Computed values

r²SCAN gives an excess hydrogen atom in a-Ta50Si20N30 (single cell, lowest-energy site, Ta neighbors at 1.88, 1.91 and 1.95 Å) (remark: a learned potential made the glass) a q_Bader(H) of -0.60 e, an approximate partial volume of H of 1.6 Å3 and a maximum atomic displacement in the host (occurring for Ta) of 0.07 Å.

r²SCAN gives H_i defect in amorphous In-Sn-Zn oxide, cation ratio In:Sn:Zn = 1:1:1 (0 charge state, H–Zn bond length 1.57 Å, shortest H···O distance 2.34 Å) (remark: a learned potential made the glass) a net Bader charge of H of -0.23 e.

r²SCAN predicts that diffusion of interstitial H in niobium diboride [P6/mmm] (H in 2-fold B coordination at the rate-determining saddle point for three-dimensional diffusion) (remark: the real crystal is probably full of vacancies, unlike this ideal one) has a H Bader charge of -0.81 e and a QTAIM atomic basin volume of H of 3.6 Å3.

r²SCAN predicts that decohesion at a (10-10) layer of interstitial hydrogen atoms in gallium nitride [P63mc] (wurtzite phase, H areal density 12.09 nm⁻², i.e. 2 per in-plane primitive cell, no net charge, cleavage between atomic layers separated by 1.84 Å, mixed Ga/N termination on each side, cleaved surface relaxed with H on it) has a lower of the 2 different partial charges on hydrogen from Bader analysis of -0.39 e, a Bader charge on H (higher of 2 distinct values) of 0.41 e, a shortest H-N interatomic distance of 1.02 Å, a lower of the 2 distinct heights h_H of hydrogen over the uppermost host-lattice atom of 0.82 Å, a greater of the 2 distinct heights of hydrogen above the outermost atom of the host of 1.49 Å and a shortest H-Ga interatomic distance of 1.558 Å.